According to r²SCAN, Re migration by the interstitial mechanism in TiB2 (space group P6/mmm) has a net Bader charge of the Re atom in the transition state of -0.26 e, a m_Re at the TS of 0 μ_B, a transition-state relaxation volume of 25.3 Å3, a minimum Re-Ti distance at the transition state of 2.00 Å and a minimum Re-B distance at the transition state of 2.10 Å.

According to r²SCAN, rhenium interstitial in amorphous Ru50Ti50 (atom relaxed after insertion at the largest voids, unweighted mean over sites) (remark: a learned potential made the glass) has a q_Bader(Re) at the lowest-barrier saddle point of -0.76 e, a Bader volume of Re at the transition state of the easiest hop of 19.9 Å3, a local magnetic moment of Re at the transition state of the lowest-barrier jump of 0 μ_B and a nearest-neighbour distance of Re at the saddle point of the lowest-barrier hop of 2.43 Å.

According to r²SCAN, the point defect Re_Al in Sc-Al compound ScAl (space group #221) has a Bader charge on Re of -2.49 e, a local magnetic moment on Re of 0 μ_B, an Ω_rel of -5.6 Å3, a d_min(Re-Sc) of 2.86 Å and a d_min(Re-Al) of 3.32 Å.

According to r²SCAN, vacancy-assisted rhenium migration in scandium trialuminide (space group #221) (substitutional on the Al site, paired with V_Al) has a rhenium Bader net charge in the minimum-energy state of -3.41 e, a Re magnetic moment in the lowest-energy configuration of 0 μ_B, a relaxation volume in the lowest-energy state of -2.5 Å3, a closest Re-Al contact in the lowest-energy structure of 2.75 Å and a closest Re-Sc contact in the lowest-energy structure of 2.86 Å.